Computed values

Formula & Space group & Case & Theory & Workfunction [eV] \\
\hline
tetragonal NbVB & I4/mmm, tetragonal & (100) slab, 4.9 Å film & HSE06 hybrid DFT & 4.02 \\
CaIn2SnBi2 & Pmc21 & (110) surface, 8.6 Å film & optB88-vdW & 3.67 \\